First-principles data

IrRh6Cd in P4/mmm by LDA (remark: doubtful: it includes the strain energy of another functional's geometry) → E_f 0.03 eV per atom
RuNi2Pt2Pd in I4mm by r2SCAN (remark: doubtful) → E_f 0.00 eV per atom
Cs3RbSe2 in Ibam by LDA (remark: doubtful: it includes the strain energy of another functional's geometry) → E_f -1.07 eV per atom
CsAg2CdF5 in Immm by PET-MAD-S 1.6 (machine-learned potential) → E_f -1.98 eV per atom
HfIr8 in I4/mmm by LDA (remark: doubtful: it includes the strain energy of another functional's geometry) → E_f -0.26 eV per atom
TlCaF3 in Pm-3m by HSE06 (remark: doubtful: two programs disagree under PBEsol) → E_f -3.13 eV per atom
C2H12Ga2N2 in P2_1/c by PBEsol+D3(BJ) (remark: doubtful: it includes the strain energy of another functional's geometry) → E_f -0.18 eV per atom
La4VP2Se in P2/m by LDA (remark: not the ground state; doubtful: it includes the strain energy of another functional's geometry) → E_f -0.95 eV per atom
Y2PdPtGa4Al8 in I4/mmm by r2SCAN → E_f -0.66 eV per atom
C4H4Br2HgN2 in C2/c by MACE-MPA-0+D3(BJ) (machine-learned potential) (remark: doubtful: it relaxed to a cell whose proportions differ from the given one's by over 8%) → E_f -0.16 eV per atom
double perovskite barium indium niobate by HSE06 → E_f -2.76 eV per atom
Pb4HgSeTe4 in I4mm by PBEsol → E_f -0.30 eV per atom
Ta2Nb3Au in Cmmm by vdW-DF-C09 → E_f -0.05 eV per atom
PtTaCl6 in C2/m by SevenNet-0 (machine-learned potential) (remark: doubtful: it includes the strain energy of another functional's geometry) → E_f -0.95 eV per atom
Zr6CrSb2 in P-62m by OFR2 → E_f -0.46 eV per atom
Hf2FeSi in Amm2 by MACE-MPA-0 (machine-learned potential) → E_f -0.57 eV per atom
Hf2O in P-3m1 by HSE06 → E_f -1.83 eV per atom
K2TaNbO6 in Cm by r2SCAN → E_f -2.85 eV per atom
trisodium phosphide (Na3P) in Pm-3m by revTPSS → E_f -0.24 eV per atom; vs observed: Na3P (Na3As type, P63/mmc): formation enthalpy -32 kcal/mol, or -0.347 eV/atom
HfInSn in Cmcm by r2SCAN → E_f -0.23 eV per atom
FeIrPtGa in F-43m by TM → E_f -0.28 eV per atom
LaAlWO6 in P312 by PBEsol → E_f -2.92 eV per atom
Hf4Te3Se5 in Pm by MS-B86bl (remark: doubtful: it includes the strain energy of another functional's geometry) → E_f -1.04 eV per atom
InAlSb2 in P3m1 by PET-OMat-S (machine-learned potential) → E_f -0.11 eV per atom
HfPtS3Te in P3m1 by HSE06 (remark: doubtful: it includes the strain energy of another functional's geometry) → E_f -1.05 eV per atom
MnV2S6 in C2/m by PET-OMat-S (machine-learned potential) (remark: doubtful: it includes the strain energy of another functional's geometry) → E_f -0.74 eV per atom
WSbBi in C2/m by optB88-vdW (remark: doubtful: it includes the strain energy of another functional's geometry) → E_f 0.28 eV per atom
YCuZnIn2 in I4mm by OFR2 (remark: doubtful: it includes the strain energy of another functional's geometry) → E_f -0.35 eV per atom
Co2AlCu in P4mm by LDA → E_f -0.15 eV per atom
Na2AuCuSe2 in C2/m by LDA → E_f -0.43 eV per atom
Co3PtN in P-4m2 by mBEEF (remark: not the ground state; doubtful: it includes the strain energy of another functional's geometry) → E_f 0.06 eV per atom
CsGeSbI6 in P-31m by HSE06 → E_f -0.67 eV per atom